[r2SCAN+rVV10 shifted to the HSE06 gap] C8H12ClNO2 in Cc: index of refraction at 589 nm for light polarized 20° from the c-axis = 1.55, refractive index nb at 589 nm = 1.81, 589 nm refractive index along an indicatrix axis inclined at 23° to a = 1.90
[r²SCAN] AgBiIn4S8 in R3m: average Bader charge of Ag = 0.47 e, average Bader charge of Bi = 1.39 e, average Bader charge of In = 1.43 e, average Bader charge of S = -0.95 e
[r2SCAN+rVV10 shifted to the HSE06 gap] Nb3IBr7 in P3m1: no(589 nm) = 2.54, refractive index along the c axis at 589 nm = 2.37
[HSE] AgBiBr4 in P2/m: computed direct band gap = 2.48 eV, computed electronic band gap Eg with SOC included = 1.82 eV, computed smallest same-k valence-to-conduction gap with SOC = 1.86 eV